tetragonal TiAlC2 (P4/mmm) by PET-OMat-S (machine-learned potential) → C44 80.87 GPa, Poisson's ratio (Hill) 0.284, longitudinal acoustic velocity (polycrystalline average) 9.263 km s⁻¹, polycrystalline shear wave velocity 5.086 km s⁻¹, Θ_D (elastic) 783.1 K
hexagonal BaAuSn (P63/mmc) by MACE-MPA-0 (machine-learned potential) → C44 19.65 GPa, Poisson's ratio (Hill) 0.287, longitudinal acoustic velocity (polycrystalline average) 2.684 km s⁻¹, polycrystalline shear wave velocity 1.468 km s⁻¹, Θ_D (elastic) 152.2 K
rhombohedral Pb3SnS2Se2 (R-3m) by PBEsol → C44 49.75 GPa, Poisson's ratio (Hill) 0.270, longitudinal acoustic velocity (polycrystalline average) 3.594 km s⁻¹, polycrystalline shear wave velocity 2.018 km s⁻¹, Θ_D (elastic) 224.5 K
tetragonal W4Cr (I4/m) by SevenNet-l3i5 (machine-learned potential) → C44 75.06 GPa, Poisson's ratio (Hill) 0.391, longitudinal acoustic velocity (polycrystalline average) 4.569 km s⁻¹, polycrystalline shear wave velocity 1.931 km s⁻¹, Θ_D (elastic) 261.1 K
tetragonal K2CaMgP2 (P-4m2) by PET-MAD-S 1.6 (machine-learned potential) → C44 12.17 GPa, Poisson's ratio (Hill) 0.251, longitudinal acoustic velocity (polycrystalline average) 5.107 km s⁻¹, polycrystalline shear wave velocity 2.946 km s⁻¹, Θ_D (elastic) 320.8 K
hexagonal CaRh3InGe (P-6m2) by PBEsol → C44 68.39 GPa, intraband plasma frequency ω_p (isotropic average) 5.216 eV, intraband plasma frequency ω_p (E ∥ ab) 2.816 eV, unscreened plasma frequency along c 8.109 eV, directionally averaged resistivity–mean free path product 11.75 10⁻¹⁶ Ω m², basal-plane resistivity scaling figure of merit (ρ_0λ) 29.81 10⁻¹⁶ Ω m²
cubic MgNi2Al (Fm-3m) by LDA → C44 103.6 GPa, Poisson's ratio (Hill) 0.317, longitudinal acoustic velocity (polycrystalline average) 6.279 km s⁻¹, polycrystalline shear wave velocity 3.248 km s⁻¹, Θ_D (elastic) 471.2 K
rhombohedral In2CO (R-3m) by MACE-MPA-0 (machine-learned potential) → C44 17.79 GPa, Poisson's ratio (Hill) 0.394, longitudinal acoustic velocity (polycrystalline average) 4.652 km s⁻¹, polycrystalline shear wave velocity 1.949 km s⁻¹, Θ_D (elastic) 263.5 K